Computed values

## amorphous 3:1:1 indium-gallium-zinc oxide, O atom (bonded to 2 In and 2 Zn; to 2 In and 1 Zn without the defect; 2.44 Å from the defect) at an O vacancy holding one H (charge +1; as H on metal; the missing O was bonded to 2 In and 2 Zn; nearest metals Zn at 1.5 Å, In at 2.2 Å, In at 2.3 Å, Zn at 2.3 Å and Zn at 3.4 Å)
r2SCAN results
remark: not checked against measurements; a learned potential made the glass; without the cell's charged background, about 0.2 eV higher per unit of positive charge; with the core hole its sign may differ
initial-state chemical shift of the O 1s binding energy from its mean in the defect-free film: -0.14 eV
O 1s binding energy shift without final-state effects, relative to the same atom in the absence of the defect: 0.05 eV

## grain-boundary O in bcc Ta, S3 (112)[1-10] symmetric tilt boundary, solute coverage of one atom per 0.80 nm²
r2SCAN results
remark: not checked against measurements; the host has moments that may be an artifact
E_seg^FS of an interstitial solute from bulk Ta, solute kept at its as-cleaved position (negative = bound): -1.05 eV

## SiI4 adsorbate on the Si/Ti-terminated Ti5Si3(0001) facet
detailed balance with unit sticking on RPBE//rev-vdW-DF2 results
remark: the same calculation in rev-vdW-DF2 missed its lab check on binding energies; the program warned about an electronic state; some starts fell apart, so it may be short-lived
desorption rate constant at 200 °C, log10(k/s⁻¹): 8.3
desorption rate constant at 300 °C, log10(k/s⁻¹): 9.6
desorption rate constant at 400 °C, log10(k/s⁻¹): 10.6

## gas-phase abstraction reaction of TiCl4 with GeH3 to give TiCl3 and GeH3Cl
ωB97X-D3(BJ) results
length of the first reactant's titanium–chlorine bond undergoing reaction: 2.16 Å
Ti-Cl Mayer BO (reacting bond, reactant 1): 1.20
first reactant's Hirshfeld charge on titanium: 0.42 e

## amorphous 2:1:2 indium-gallium-zinc oxide, O atom (bonded to 2 In and 1 Zn; 3.60 Å from the defect) at two interstitial H from a split H2 (charge 0; as one H on metal and a hydroxyl; the metals nearest to either H are In at 1.9 Å, Zn at 2.4 Å, Zn at 2.4 Å, Zn at 2.5 Å and Zn at 2.5 Å)
HSE06 on r²SCAN geometries results
remark: such values missed their lab check; a learned potential made the glass
C_Q (e²qQ/h) of ¹⁷O: 5.02 MHz

## rock salt MgO, defect pair of Mg-site Sc and Mg-site Ti (Sc_Mg–Ti_Mg), lowest formation energy configuration for each q
DD-r²SCAN results
remark: the pair may not be bound; the supercell may bias an open shell's anisotropy; not checked against measurements
lowest of the three principal elastic dipole components, charge +2, Fermi level pinned to the VBM (positive = lattice dilation): 8.2 eV
median eigenvalue of P_ij for q = +2 and E_F = E_v (positive = lattice expansion): 9.9 eV
P_1 in the +2 charge state for E_F = E_v (elastic dipole principal values ordered P_1 ≥ P_2 ≥ P_3, positive for dilatation of the crystal): 10.3 eV

## beta-Ga2O3 [C2/m], Ga-site Be (Be_Ga), charge +1, spin 1, on the Ga site with 4 O at a mean 1.84 Å, about C1 symmetry, nucleus: O with 1 Be at 1.79 Å and 2 Ga at 2.15 to 2.18 Å, with the most spin
r²SCAN on HSE06 geometries results
remark: a lower, rearranged state exists
eQV_zz/h at the ¹⁷O nucleus: -12.4 MHz
Voronoi atomic spin population ρ: 0.856 electrons

## ScCl2(H2O)-NHSc(OH)2(H2O) + H2O2(aq) Sc-N bond-cleavage step without O-O scission, on a cluster model of ScN, 3 added explicit waters, c(etchant) = 1 mol/L, via initial addition of the new group to the metal
B3LYP-D4/C-PCM results
remark: this method missed its lab check; rough, as its top isn't a saddle; the metal has fewer neighbors than in many solids, so may react far more easily than its film; the metal may hold too few waters; ωB97M-V's barriers on metals are below measured ones; forms with a further bridge, which can be much lower, were left out
ΔG(lower → upper point) at T = 25 °C using the barrier-determining pair from ωB97M-V: 41.5 kJ/mol

## reaction CNH* → NH* + C* on Si-terminated HfSi(210) (axes b < c < a)
r²SCAN+rVV10//rev-vdW-DF2 results
remark: the same calculation in rev-vdW-DF2 missed its lab check; the surface itself rearranges; a much lower path may exist
E_TS − E_IS, with the adsorbed reactant as initial state: 1.32 eV

## α-cristobalite SiO2(101) slab bearing 4.9 single silanols (≡Si-OH) per square nanometer of surface, band of the O-H stretch of hydrogen-bonded OH bonded to Hf and Si (one mode per cell) at the reacting site before the step O-HfI3* + H2S → O-HfI2(SH)* + HI (earlier: HfI4 binds at O-H and loses I as HI), 1.6 nm² surface cell
rev-vdW-DF2 results
mean bond distance of the stretching bonds: 0.992 Å

## dissociative electron attachment to gas-phase HfF4(PH3) producing HfF4⁻ and PH3
CCSD(T)//ωB97X-D3(BJ) results
remark: not checked against measurements
thermodynamic energy threshold E_thr at 0 K: 0.00 eV

## corundum (Al2O3), Al-site Au (Au_Al), charge +1, spin 1/2, about C1 symmetry, nucleus: Au with 6 O at 1.97 to 2.16 Å, part of the defect and with the most spin
DD-PBE0 on HSE06 geometries results
remark: transition-metal guests' couplings missed their lab check; the orbital term is left out, and may be large
isotropic part of the ¹⁹⁷Au hyperfine tensor: -116 MHz
axial hyperfine constant b of the ¹⁹⁷Au nucleus (where A∥ = a + 2b): 19.5 MHz

## CCH2CHCCCHCHC* on Ir(100)
r²SCAN+rVV10//rev-vdW-DF2 results
remark: the same calculation in rev-vdW-DF2 missed its lab check
formation energy w.r.t. CH4(g) + H2(g): 7.29 eV

## an N vacancy near the interface of HfO2 on GaN(0001), 3.5 Å into the GaN from interface 2, the N face, (000-1), of GaN against HfO2, at a site bonded to 4 Ga
HSE06 results
remark: one site in one model; shallow levels aren't counted
thermodynamically stable charge state for E_F at the GaN valence band maximum: 3 e
stable charge state at the CBM of GaN: -1 e

## adsorbed Al monomer on compressively strained Ru(0001) (1.5%, biaxial)
RPBE results
remark: the same calculation in r2SCAN+rVV10 missed its lab check on metal adatoms
energy of adsorption from the free atom (negative for stable adsorption): -3.622 eV

## amorphous Ga-Zn oxide (Ga:Zn = 1:1), Zn atom (bonded to 6 O; to 5 O without the defect; 2.80 Å from the defect) at interstitial H (charge -1; as a hydroxyl; nearest metals Zn at 2.4 Å, Zn at 2.5 Å, Ga at 2.6 Å, Ga at 2.7 Å and Zn at 2.7 Å)
r2SCAN results
remark: such values missed their lab check; a learned potential made the glass; metals trap two of the electrons; includes a lasting rearrangement of the glass
C_Q(⁶⁷Zn): -26.6 MHz
η (EFG): 0.64

## monoclinic ZrO2 [P21/c], Al on Zr's site next to interstitial H, charge -1, spin 1/2, about C1 symmetry, nucleus: Zr with 7 O at 2.08 to 2.41 Å, with the most spin
r²SCAN on HSE06 geometries results
remark: this charge is never the stable one
Voronoi atomic spin population ρ: 0.307 electrons

## amorphous In-Ga-O with In:Ga = 1:2, O atom (bonded to 2 In and 1 Ga at 1.85 to 2.24 Å), pristine, quenched model 4
HSE06 on r²SCAN geometries results
remark: such values missed their lab check; a learned potential made the glass; the sign means little, as η is near 1
C_Q (e²qQ/h) of ¹⁷O: 3.76 MHz

## Al2O3/Si(001), O atom (bonded to 1 H at 0.98 Å and 2 Al at 1.86 to 1.93 Å; bonded to the added H; 2.3 Å into the amorphous Al2O3 from the interface) at an O vacancy with added 2 H (charge +2; 1.0 Å into the amorphous Al2O3 from the interface) in a stack
HSE06 ΔSCF results
remark: atoms' shifts narrowly missed their lab check; one small model of the interface; includes a wider rearrangement of the stack; the passivant doesn't stay bonded at the defect
O 1s XPS peak shift toward higher binding energy from the average position inside the amorphous Al2O3 before the defect is introduced: 2.10 eV

## a-SiOₓ (x = 1.5, Si44O66 model), reaction Si-O + NH3 → Si-NH2 + H-O of one molecule with one Si-O bond, site selected as typical, Si–O distance 1.61 Å, first shell of 4 O for the attacked Si and 2 Si for the leaving O, Si–O–Si = 165°
r²SCAN on r²SCAN+rVV10 geometries results
remark: the same calculation in r2SCAN+rVV10 missed its lab check on reaction energies; the glass is a bond-switching model; other bonds change too
energy of the product minus that of the free molecule plus the empty glass: 1.54 eV

## the aqueous cleavage of the Zr-O bond of Zr(OH)3-OZr(OH)3 (a cluster model of ZrO2) by acid hydrolysis with H3O⁺, no further explicit waters, etchant at 1 mol/L, hydrolysis
B3LYP-D4/C-PCM results
remark: this method missed its lab check; the metal has fewer neighbors than in many solids, so may react far more easily than its film; the metal may hold too few waters; with so few waters the barrier may be far off; ωB97M-V's barriers on metals are below measured ones; forms with a further bridge, which can be much lower, were left out
ΔG(lower → upper point) at T = 25 °C using the barrier-determining pair from ωB97M-V: 56.8 kJ/mol

## solid W(C8H10O2)(CO)3 (C8H10O2 has SMILES COc1cccc(OC)c1), molecular crystal, space group Pnma, 8 formula units per primitive cell, hypothetical packing copied from the Cr analogue
r²SCAN-D4//rev-vdW-DF2 results
remark: the same calculation in rev-vdW-DF2 missed its lab check on differences between like compounds
static sublimation energy without vibrational contributions: 128.4 kJ/mol
estimated sublimation enthalpy ΔH_sub at 298 K (static ΔE_sub − 2RT): 123.5 kJ/mol
static sublimation energy (D4 dispersion term only): 60.1 kJ/mol

## amorphous 2:3:1 indium-gallium-zinc oxide, O atom (bonded to 2 Ga and 1 Zn at 1.84 to 1.94 Å), pristine, quenched model 3
HSE06 on r²SCAN geometries results
remark: such values missed their lab check; a learned potential made the glass
C_Q (e²qQ/h) of ¹⁷O: 4.54 MHz

## two-atom system of uncharged Os and Ir in free space, zero of energy at infinitely separated atoms, lowest electronic state obtained
scalar-relativistic r²SCAN results
remark: not checked against measurements
two-body interaction energy at 1 Å separation: 299.5 eV